FeB-type TiSi in Pnma (-1% uniaxial strain along [010]) was studied in PBEsol, where its mean atomic volume equals 14.4 Å³ per atom.
Ba<sub>2</sub>Si<sub>3</sub> in Imm2, no. 44 was studied in r²SCAN, where its DOS within ~0.2 eV of E<sub>F</sub> equals 0.505 states/eV per atom.
ZrCl<sub>4</sub> in P2/c, no. 13 was studied in r²SCAN (remark: doubtful), where its electron effective mass m* equals 3.23 m₀.
ZnMg<sub>3</sub>O<sub>4</sub> in C2/m, no. 12 was studied in GW (G₀W₀@PBE), where its calculated smallest valence-to-conduction band gap at the same k-point equals 5.913 eV.
In experiments on Nb (Im-3m), the bulk modulus is 173.03 GPa (single crystal, from measured elastic constants). Within PBE, Nb in Im-3m, no. 229 is found to have a bulk modulus K of 168 GPa.
Within vdW-DF, In2Ga3N5 in C2 is found to have a mean atomic volume of 14.0 Å³ per atom.
ZrHfO<sub>4</sub> in P-4m2, no. 115 (uniaxial strain ε = +1% along [110]) was studied in vdW-DF2, where its E<sub>strain</sub> equals 1.369 meV/atom and its uniaxial tensile stress (negative in compression) equals 3.606 GPa.
Within PBEsol, ZnCdMg<sub>4</sub>As<sub>4</sub> in Pm, no. 6 is found to have a hole effective mass m<sub>h</sub>* harmonically averaged over directions of 0.319 m₀.
Sn<sub>4</sub>Pb<sub>2</sub>S<sub>3</sub>Se<sub>3</sub> in P2/m, no. 10 was studied in PBEsol, where its mean atomic volume equals 25.7 Å³ per atom.
ZrAl<sub>2</sub>PbO<sub>6</sub> in P4/mmm, no. 123 was studied in MACE-MPA-0 (machine-learned potential), where its mean atomic volume equals 10.6 Å³ per atom.
NbTiGe<sub>2</sub>Si<sub>2</sub> in C2, no. 5 (uniaxial strain ε = -0.5% along [100]) was studied in PBEsol, where its DOS within ~0.2 eV of E<sub>F</sub> equals 0.274 states/eV per atom, its E<sub>strain</sub> equals 0.370 meV/atom and its uniaxial tensile stress (negative in compression) equals -1.536 GPa.
Within optB88-vdW, CdAlMg<sub>14</sub> in P-6m2, no. 187 is found to have a DOS within ~0.4 eV of E<sub>F</sub> of 0.374 states/eV per atom.